Simulation summary

According to r2SCAN on r2SCAN+rVV10 geometries, a surface O atom (bonded to 3 Zr, and to Hf of the adsorbate; 0.3 Å below the adsorbate-free surface's top heavy atom) beside intact adsorbed HfI4 on clean m-ZrO2(-111) (coverage 0.75 per nm²) has a Bader charge of O (ground state) of -1.34 e and a Bader charge of O (with the core hole, counting its charge) of -0.84 e.
At the r2SCAN on r2SCAN+rVV10 geometries level, a surface O atom (bonded to 2 Al, and to Zn of the adsorbate; 0.3 Å below the adsorbate-free surface's top heavy atom) beside intact adsorbed ZnEt2 on bare, unpassivated amorphous Al2O3 (coverage 0.90 per nm²) (remark: one small patch, and a learned potential made the glass; at best metastable, as a reacted form is lower; a bond of the surface opens) shows a Bader charge of O (ground state) of -1.57 e and a Bader charge of O (with the core hole, counting its charge) of -0.92 e.